Calculated properties

α-quartz SiO2(10-10) with a vicinal silanol density of 7.6 nm⁻², etch step (*O)SiF3 + HCl(g) → *OH + SiClF3(g) (HCl breaking the last Si-O back bond; once the site has reacted with 2 HF), cell area 1.31 nm² / transition-state theory on r2SCAN+rVV10 (remark: this method missed its lab check on barriers; a higher saddle may lie on the way) / log10 of the rate of crossing the barrier in s⁻¹ (from the gas at 1 Torr, per free site, 25 °C) -16.3 / log10 of the rate of crossing the barrier in s⁻¹ (from the gas at 1 Torr, per free site, 250 °C) -8.6 / log10 of the rate of crossing the barrier in s⁻¹ (from the gas at 1 Torr, per free site, 600 °C) -4.3 / log10 of the rate constant of crossing the barrier in s⁻¹ (from the adsorbed state, 25 °C) -13.0 / log10 of the rate constant of crossing the barrier in s⁻¹ (from the adsorbed state, 250 °C) -2.3 / log10 of the rate constant of crossing the barrier in s⁻¹ (from the adsorbed state, 600 °C) 3.3
yttrium aluminum nitride YAl3N4 in Cm, B_i defect, ordered phase of the alloy / DD-RSH-CAM / distance from the B atom to its nearest neighbour, N (charge +2) 1.56 Å